DFT results

r2SCAN run on CsRbZrCl₆ [F-43m] (remark: doubtful) finished: average electron effective mass = 2.51 m0
rev-vdW-DF2 run on HgBr [I4/mmm], +1.6% axial strain in the [100] direction finished: average electron effective mass = 0.32 m0
rVV10 run on WMoTeSe3 [P1] (remark: doubtful: it relaxed to a cell whose proportions differ from the given one's by over 8%) finished: average electron effective mass = 0.58 m0
optB88-vdW run on GeSi₁₁ [Cm], ε_biax = +3.6% in the (001) plane (remark: doubtful: the gap is so narrow that the bands may be inverted) finished: average electron effective mass = 0.28 m0